Simulation summary

crystal; system; theory; remark; shortest bond length In-O [Å]; longest bond length In-O [Å]
hydroxylated bixbyite In2O3(111) substrate with 3.4 × 10¹⁴ bridging OH groups/cm²; "surface In atom (bonded to 5 O; 1.5 Å below the adsorbate-free surface's top heavy atom) beside reacted Hf(NEtMe)4 (turned into C12H33HfN4 (with H from the slab, on O)), surface concentration Γ = 0.56 nm⁻²"; r2SCAN+rVV10; other products may be lower; 2.11; 2.24